Computed values

B-Ta2O5, bromine substitutional on oxygen, site 4e (2 × Ta, mean bond length 1.91 Å) | r2SCAN | bromine Bader net charge at a total defect charge of +3: 0.34 e | bromine Bader net charge at a total defect charge of +1: -0.51 e